{"compound": "Cs2RbNa2H5", "space_group": "I4/mmm", "method": "r²SCAN+rVV10", "formation energy [eV/atom]": -0.29}